Calculated properties

| crystal | symmetry | system | method | remark | result |
|---|---|---|---|---|---|
| rhombohedral In3AlN4 | R3m, rhombohedral | - | r²SCAN | - | lowest optical phonon frequency at Γ (imaginary shown as negative) 64.73 cm⁻¹ |
| monoclinic magnesium metavanadate | C2/m, monoclinic | ε = -3.6% along [100], all other strain components zero | GGA-PBEsol | doubtful: a label or description may not fit the structure that was computed | lowest optical phonon frequency at Γ (imaginary shown as negative) 108.0 cm⁻¹; average ε∞ 4.218 |
| orthorhombic BaHN | Pnma, orthorhombic | - | GGA-PBEsol | - | lowest optical phonon frequency at Γ (imaginary shown as negative) 39.42 cm⁻¹ |
| tetragonal Ti2Pt | I4/mmm, tetragonal | - | EAM (force field) | - | lowest optical phonon frequency at Γ (imaginary shown as negative) 156.6 cm⁻¹ |
| trigonal Mn2Co | P-3m1, trigonal | - | r²SCAN | doubtful | lowest optical phonon frequency at Γ (imaginary shown as negative) 157.9 cm⁻¹ |
| cubic Li3Tl | Fm-3m, cubic | at p = 3 GPa | SOGGA | - | lowest optical phonon frequency at Γ (imaginary shown as negative) 222.0 cm⁻¹ |
| tetragonal YNiHgSn2 | I-4m2, tetragonal | - | r²SCAN | - | lowest optical phonon frequency at Γ (imaginary shown as negative) -47.59 cm⁻¹ |
| tetragonal Cd3Hg2Se5 | I-4m2, tetragonal | - | PET-OMat-S (machine-learned potential) | - | lowest optical phonon frequency at Γ (imaginary shown as negative) 21.11 cm⁻¹ |